DFT results

YSc₂Ga₂N₅ [R3m, #160] was studied in r2SCAN meta-GGA, where its lattice parameter a equals 3.185 Å, its c-axis lattice parameter equals 38.48 Å, its crystal density equals 5.720 g/cm3 and its mean nearest-neighbour distance equals 2.222 Å.